First-principles data

Calculations on the reaction Ru(tmm)(CO)3 → Ru(tmm)(CO)2* + CO* (Ru(tmm)(CO)3 = tricarbonyl(trimethylenemethane)ruthenium) at a full inhibitor layer of iodoethane (bound by EtI → C2H5* + I*; 1.7 per nm²), less one molecule per cell, on bare TiN(100) (1.78 nm² cell) with r2SCAN+rVV10 (remark: an unconfirmed saddle; its electronic state is in doubt) yield a Bader charge on the reacting Ti atom in the transition state of 1.88 e, a Bader charge on the reacting Ru atom in the transition state of 0.75 e and a Bader charge on the reacting C atom in the transition state of 0.78 e.